* Al-doped monoclinic ZrO2 (P21/c) with Al on 12.5% of cation sites and charge-compensating vacancies on 3.12% of O sites, zero stress, one Zr28Al4O62 special quasirandom structure (SQS): DFT (r2SCAN) (remark: not checked against measurements) smallest of the three pseudocubic lattice parameters 5.088 angstrom, intermediate pseudo-cubic cell parameter 5.191 angstrom, maximum pseudocubic lattice parameter 5.281 angstrom
* orthorhombic antipolar HfO2 (space group No. 61, Pbca) containing strontium on 3.12% of its cation sites and charge-balancing oxygen vacancies on 1.56% of its O sites, zero stress, one Hf31SrO63 special quasirandom structure (SQS): r2SCAN+rVV10 (remark: not checked against measurements) smallest of the three pseudocubic lattice parameters 4.998 angstrom, intermediate pseudo-cubic cell parameter 5.076 angstrom, maximum pseudocubic lattice parameter 5.237 angstrom
* La-doped monoclinic ZrO2 (P21/c) with La on 18.8% of cation sites and charge-compensating vacancies on 4.69% of O sites, zero stress, one Zr26La6O61 special quasirandom structure (SQS): r2SCAN+rVV10 (remark: not checked against measurements) smallest of the three pseudocubic lattice parameters 5.235 angstrom, intermediate pseudo-cubic cell parameter 5.300 angstrom, maximum pseudocubic lattice parameter 5.369 angstrom
* antipolar orthorhombic (Pbca) HfO2 with Al on 6.25% of the cation sites and Nb on 6.25% of the cation sites, stress-free, one quasi-random Hf28Al2Nb2O64 cell: r2SCAN+rVV10 (remark: not checked against measurements) smallest of the three pseudocubic lattice parameters 4.959 angstrom, intermediate pseudo-cubic cell parameter 5.026 angstrom, maximum pseudocubic lattice parameter 5.189 angstrom